DFT results

The Pd_Sc⁰ defect (4-fold site) in trigonal PdSc₆Si₂ (P31m) (27 atoms per supercell, pure elements as reference) was studied in PET-OMAD-S (machine-learned potential), where its formation energy E_f equals -0.87 eV.
monoclinic Ti₃CrC₃N (Cm) was studied in HISS, where its highest spin moment of any atom equals 2.438 μ_B.
Sn substituting for Ga (next to 4 P) in In5Ga2P5As2 (Cm) (1 in 6) was studied in PET-MAD-S 1.6+D3(BJ) (machine-learned potential), where its substitution energy E_sub equals 0.82 eV.
The Si_Al defect in orthorhombic Al₂CaTe₄ (Cccm) (site fraction 1/12) was studied in PBEsol+D3, where its calculated maximum bandgap in the neighbourhood of the Fermi energy equals 1.010 eV and its calculated energy of the lowest unoccupied state relative to the highest occupied state equals 0.000 eV.